Calculations on DyCo2Ge2 (I4/mmm) with PBEsol (remark: 4f moments left out) yield a net magnetization of 0.00 μB/atom.

With r²SCAN, we obtain for BaAu4Al4 (I4/m) a theoretical density of 9.05 g/cm^3, an energy relative to the most stable decomposition products of -1 meV per atom, an E_coh of 3.97 eV/atom and an electronic DOS g(EF) of 0.18 per eV per atom.

With Boltzmann equation in r²SCAN, we obtain for AgAlTe2 (I-42d) a relative coherence contribution to the lattice thermal conductivity at 300 K (r2SCAN) of 4.93 %, a ratio of maximum to minimum directional lattice thermal conductivity at 300 K from the Boltzmann transport equation with the r2SCAN functional of 1.04, a lowest principal lattice thermal conductivity at 300 K from the phonon Boltzmann equation with r2SCAN force constants of 1.58 W m⁻¹ K⁻¹, a mode-averaged phonon linewidth normalized by frequency at 300 K with the r2SCAN meta-GGA of 2.6 % and an isotropic average of the lattice thermal conductivity tensor at 300 K (Boltzmann transport, r2SCAN meta-GGA) of 1.63 W m⁻¹ K⁻¹.

With r²SCAN, we obtain for Cu2B2Se3S(30-1) (C2) a γ_surf of 0.40 J/m^2.

Calculations on Sc2BiTe (Pbcm) with r²SCAN yield a shear modulus of 39 GPa and an E-modulus of 98 GPa.

With HSE06, we obtain for MgBeSe2 (I-42d) a net magnetization of 0.00 μB/atom.

With r²SCAN, we obtain for BaGaAlO4(10-1) (C2) a γ_surf of 1.32 J/m^2.

With r²SCAN, we obtain for Y3Co2B2N3 (I4/mmm) (remark: the magnetic order is undecided) a max. atomic moment of 0.12 Bohr magnetons, a saturation magnetisation μ_0M_s of 0.02 T, a modulus of the electron spin polarization P(EF) of 26 % and a magnetic energy difference ΔE = E_other − EFM (lowest-energy other order) of 1 meV per magnetic atom.

With r²SCAN, we obtain for MnIrCl6 (Fm-3m) an E_f of -0.76 eV/atom.

With r²SCAN, we obtain for BaZnGeSe4 (Ama2) a dh of 0.1 pC/N, an algebraically smallest principal piezoelectric strain constant under a polar-axis field of -3.8 pC/N, a highest piezoelectric charge constant in shear of 8.5 pC/N and a k²_max (thickness-shear mode) of 1.2 %.

With r²SCAN, we obtain for ThFe4Co (P-6m2) an E_f of -0.03 eV/atom.

Calculations on Sc2Ir (Fd-3m) with r²SCAN yield a shear modulus of 29 GPa and an E-modulus of 81 GPa.